Simulation summary

r²SCAN+D3(BJ) run on BeZnSnSiAs4 in #82 (remark: doubtful: it includes the strain energy of another functional's geometry) finished: energy of mixing from Be2SnSiAs4 and Zn2SnSiAs4 in the I-4 structure = 17.89 meV/atom